Simulation summary

- alluaudite-type NaCo3(HPO4)2(PO4): r2SCAN+U unsigned quadrupole coupling constant (QCC) of H 0.104 MHz, highest pure quadrupole resonance frequency of hydrogen 0.086 MHz
- Sr2Ca2Ni3C5 (C2/m, monoclinic): r2SCAN unsigned quadrupole coupling constant (QCC) of Ca 2.87 MHz, highest pure quadrupole resonance frequency of calcium 0.606 MHz
- CaHf2F11 (Ibam): r2SCAN unsigned quadrupole coupling constant (QCC) of Hf 1505 MHz, highest pure quadrupole resonance frequency of hafnium 303 MHz
- V2MoSn (P4/mmm, tetragonal): r2SCAN unsigned quadrupole coupling constant (QCC) of Mo 5.59 MHz, highest pure quadrupole resonance frequency of molybdenum 1.68 MHz, electric field gradient Vzz at Sn -10.2 ×10²¹ V/m², quadrupole asymmetry parameter for tin 0.00
- CaCuO2 (Cmcm): r2SCAN+U unsigned quadrupole coupling constant (QCC) of Cu 14.0 MHz, highest pure quadrupole resonance frequency of copper 7.43 MHz
- Ca2Pd3CuAl4 (P-4m2): r2SCAN unsigned quadrupole coupling constant (QCC) of Cu 18.2 MHz, highest pure quadrupole resonance frequency of copper 9.11 MHz
- Hf3Ti2Al3 (P6_3/mcm, hexagonal): r2SCAN unsigned quadrupole coupling constant (QCC) of Ti 11.7 MHz, highest pure quadrupole resonance frequency of titanium 2.52 MHz, electric field gradient Vzz at Al 1.80 ×10²¹ V/m², quadrupole asymmetry parameter for aluminum 0.25, unsigned quadrupole coupling constant (QCC) of Al 6.38 MHz, highest pure quadrupole resonance frequency of aluminum 1.89 MHz
- SrLa2Zn3 (P4/mmm, tetragonal): r2SCAN unsigned quadrupole coupling constant (QCC) of La 15.8 MHz, highest pure quadrupole resonance frequency of lanthanum 3.39 MHz
- MoPt6Ga (P4/mmm): r2SCAN unsigned quadrupole coupling constant (QCC) of Ga 0.860 MHz, highest pure quadrupole resonance frequency of gallium 0.430 MHz
- Ag2ZnAl (Imm2, orthorhombic): r2SCAN unsigned quadrupole coupling constant (QCC) of Al 1.60 MHz, highest pure quadrupole resonance frequency of aluminum 0.478 MHz
- CrCoAlB2 (Amm2, orthorhombic): r2SCAN unsigned quadrupole coupling constant (QCC) of Co 19.0 MHz, highest pure quadrupole resonance frequency of cobalt 4.08 MHz, electric field gradient Vzz at Al -1.29 ×10²¹ V/m², quadrupole asymmetry parameter for aluminum 0.13, unsigned quadrupole coupling constant (QCC) of Al 4.56 MHz, highest pure quadrupole resonance frequency of aluminum 1.36 MHz
- Tl2ScGaI6 (R3): r2SCAN+rVV10 unsigned quadrupole coupling constant (QCC) of Ga 2.49 MHz, highest pure quadrupole resonance frequency of gallium 1.25 MHz
- 2H-AgFeO2 (P63/mmc): r2SCAN+U unsigned quadrupole coupling constant (QCC) of O 2.55 MHz, highest pure quadrupole resonance frequency of oxygen 0.765 MHz
- C12H20MnN6O8S2 (C2/m): r2SCAN+rVV10 unsigned quadrupole coupling constant (QCC) of S 35.1 MHz, highest pure quadrupole resonance frequency of sulfur 17.6 MHz
- Ti6BBi2 (P-62m, hexagonal): r2SCAN unsigned quadrupole coupling constant (QCC) of Bi 97.1 MHz, highest pure quadrupole resonance frequency of bismuth 16.2 MHz
- Pd2Au5Ga (Pbam, orthorhombic): r2SCAN unsigned quadrupole coupling constant (QCC) of Ga 30.5 MHz, highest pure quadrupole resonance frequency of gallium 15.7 MHz
- C5H14AsNO4 (P2_1, monoclinic): r2SCAN+rVV10 unsigned quadrupole coupling constant (QCC) of N 1.38 MHz, highest pure quadrupole resonance frequency of nitrogen 1.35 MHz
- NiPdO3 (R-3, rhombohedral): r2SCAN+U unsigned quadrupole coupling constant (QCC) of O 6.93 MHz, highest pure quadrupole resonance frequency of oxygen 2.07 MHz
- Sr5ZnIn2 (Pbam, orthorhombic): r2SCAN unsigned quadrupole coupling constant (QCC) of In 177 MHz, highest pure quadrupole resonance frequency of indium 27.9 MHz
- Ca2BiMnO6 (P2_1/m, monoclinic): r2SCAN+U unsigned quadrupole coupling constant (QCC) of Mn 19.8 MHz, highest pure quadrupole resonance frequency of manganese 5.63 MHz
- Cs2LiAg3F12 (R-3): r2SCAN unsigned quadrupole coupling constant (QCC) of Li 0.017 MHz, highest pure quadrupole resonance frequency of lithium 0.008 MHz, electric field gradient Vzz at Ag -22.1 ×10²¹ V/m², quadrupole asymmetry parameter for silver 0.05
- Zr4ZnIn (C2/m, monoclinic): r2SCAN unsigned quadrupole coupling constant (QCC) of In 134 MHz, highest pure quadrupole resonance frequency of indium 21.9 MHz
- C12H12MnN10O2S2 (P2_1/c, monoclinic): r2SCAN+rVV10 unsigned quadrupole coupling constant (QCC) of O 8.50 MHz, highest pure quadrupole resonance frequency of oxygen 2.34 MHz, electric field gradient Vzz at S 21.2 ×10²¹ V/m², quadrupole asymmetry parameter for sulfur 0.05, unsigned quadrupole coupling constant (QCC) of S 35.6 MHz, highest pure quadrupole resonance frequency of sulfur 17.8 MHz
- CaPd2InGa (P4/nmm, tetragonal): r2SCAN unsigned quadrupole coupling constant (QCC) of In 71.1 MHz, highest pure quadrupole resonance frequency of indium 11.9 MHz, electric field gradient Vzz at Ga -3.46 ×10²¹ V/m², quadrupole asymmetry parameter for gallium 0.00, unsigned quadrupole coupling constant (QCC) of Ga 14.3 MHz, highest pure quadrupole resonance frequency of gallium 7.15 MHz
- KHIBr (Pm): r2SCAN+rVV10 unsigned quadrupole coupling constant (QCC) of H 0.074 MHz, highest pure quadrupole resonance frequency of hydrogen 0.056 MHz, electric field gradient Vzz at I 16.1 ×10²¹ V/m², quadrupole asymmetry parameter for iodine 0.10, unsigned quadrupole coupling constant (QCC) of I 267 MHz, highest pure quadrupole resonance frequency of iodine 79.9 MHz
- Ti2TaRh (P4/mmm): r2SCAN unsigned quadrupole coupling constant (QCC) of Ta 1857 MHz, highest pure quadrupole resonance frequency of tantalum 398 MHz, electric field gradient Vzz at Rh -5.12 ×10²¹ V/m², quadrupole asymmetry parameter for rhodium 0.00
- Mg2CrTaO6 (P2_1/m, monoclinic): r2SCAN+U unsigned quadrupole coupling constant (QCC) of Ta 2100 MHz, highest pure quadrupole resonance frequency of tantalum 450 MHz
- RbNaLiBi (R3m, rhombohedral): r2SCAN+rVV10 unsigned quadrupole coupling constant (QCC) of Na 4.78 MHz, highest pure quadrupole resonance frequency of sodium 2.39 MHz, electric field gradient Vzz at Li 0.197 ×10²¹ V/m², quadrupole asymmetry parameter for lithium 0.00, unsigned quadrupole coupling constant (QCC) of Li 0.190 MHz, highest pure quadrupole resonance frequency of lithium 0.095 MHz
- BaCa2(PO4)2 (R-3, rhombohedral): r2SCAN unsigned quadrupole coupling constant (QCC) of Ca 0.998 MHz, highest pure quadrupole resonance frequency of calcium 0.214 MHz, electric field gradient Vzz at P -1.26 ×10²¹ V/m², quadrupole asymmetry parameter for phosphorus 0.00
- Na2CdSnS4 (I-4, tetragonal): r2SCAN+rVV10 unsigned quadrupole coupling constant (QCC) of S 21.2 MHz, highest pure quadrupole resonance frequency of sulfur 11.1 MHz
- Ti5B2Sb (I4/mcm): r2SCAN unsigned quadrupole coupling constant (QCC) of Sb 119 MHz, highest pure quadrupole resonance frequency of antimony 35.6 MHz
- Bi2MgTiO6 (P4mm, tetragonal): r2SCAN unsigned quadrupole coupling constant (QCC) of Mg 4.48 MHz, highest pure quadrupole resonance frequency of magnesium 1.34 MHz, electric field gradient Vzz at Ti 1.29 ×10²¹ V/m², quadrupole asymmetry parameter for titanium 0.00, unsigned quadrupole coupling constant (QCC) of Ti 7.69 MHz, highest pure quadrupole resonance frequency of titanium 1.65 MHz